Simulation summary

According to DD-r2SCANH, orthorhombic carbon dioxide (CO2) in Pbcn (external pressure of 3 GPa) has a computed smallest direct gap of 11.69 eV.